DFT results

r²SCAN0 run on Mg2Cd2SeS3 (space group Pmm2) (remark: doubtful: it includes the strain energy of another functional's geometry) finished: MgCdS₂–MgCdSe₂ mixing energy (Pmmn endmembers as reference) = 12.79 meV per atom